Computed values

amorphous SiO2 with 4.1 OH per nm², reaction [C2H3O2]* + Ti(NMe2)4 → NMe2* + [C2H3O2]Ti(NMe2)3 (Ti(NMe2)4 = tetrakis(dimethylamido)titanium) at a full inhibitor layer of acetic acid (bound by AcOH + OH* → C2H3O2* + H2O; 3.4 per nm²), 1.45 nm² cell, gas at 10 Pa / transition-state theory on optB88-vdW//r2SCAN+rVV10 (remark: not checked against measurements; from a constrained structure, not a true saddle; one patch of a glass that a learned potential made; the separated products may be too high; the slab has a lower form; with estimated vibrations) / common logarithm of the net per-site reaction rate in s⁻¹ at 150 °C, competition from other reactions ignored -4.9 / common logarithm of the net per-site reaction rate in s⁻¹ at 250 °C, competition from other reactions ignored -5.2 / common logarithm of the net per-site reaction rate in s⁻¹ at 350 °C, competition from other reactions ignored -5.4